Simulation summary

compound & space group & functional & remark & ΔH$_{f}$ [eV atom⁻¹] \\
\hline
trigonal PdIrBaO$_{6}$ & P312 & BLYP & doubtful: it includes the strain energy of another functional's geometry & -1.22 \\